DFT results

| crystal | symmetry | case | theory | result |
|---|---|---|---|---|
| monoclinic InVP2Cl2 | Pm, no. 6 | - | r²SCAN+rVV10 | largest spin moment on one atom 1.915 μB |
| rhombohedral CuGaSTe | R3m, no. 160 | -1% strain applied along the [0001] axis | PET-MAD-S 1.6 (machine-learned potential) | lowest optical phonon at the zone centre (negative if imaginary) 52.68 cm⁻¹ |